First-principles data

An unsupported 0.24-nm-thick nanosheet with (111) faces, made of cubic Au (Fm-3m, cubic) (1-atomic-layer slab, [1-21] transport direction, 300 K) was studied in DFT-r2SCAN (remark: not checked against measurements), where its width-normalized ballistic conductance equals 2.83 G₀/nm, its specific ballistic conductance G_b/A equals 0.921 ×10¹⁵ S/m², its per-area ballistic conductance ratio (G/A)/(G/A)_bulk equals 1.06 and its electrical conductivity normalized to the bulk value for the same constant relaxation time equals 1.28.

wurtzite AlN with Er on 4.17% of the cation sites (stress-free, one quasi-random Al46Er2N48 cell, single domain) was studied in r2SCAN+rVV10, where its e33 (clamped-ion) equals -0.45 C/m², its e33^int equals 2.02 C/m² and its clamped-ion C33 equals 456 GPa.

(110) cleavage through a layer of substitutional Pd on Fe sites in cubic Fe (Im-3m, cubic) (Pd coverage 4.55 atoms nm⁻² or 1 per 4 primitive 1×1 cells, no net cell charge, cleavage through a 1.97 Å interlayer gap) was studied in r2SCAN on rescaled PBEsol geometries (remark: not checked against measurements), where its change in work of separation per Pd solute atom vs. the undoped crystal, without surface relaxation equals -0.61 eV, its maximum traction under rigid separation (estimated at the PBEsol peak-traction opening) equals 31.1 GPa and its relative change in maximum cleavage stress compared with the pristine crystal, estimated at the PBEsol peak-stress separation equals -6.1 %.

one CO molecule on free-standing nanoporous graphene (one C6 ring removed, 6 pore-edge C atoms replaced by N) was studied in RPBE-D3(0) on r2SCAN+rVV10 geometries (remark: r2SCAN+rVV10 missed its lab check on the few such cases measured; one such state, which may not be the lowest), where its energy relative to the free gas (chemisorbed) equals 0.482 eV.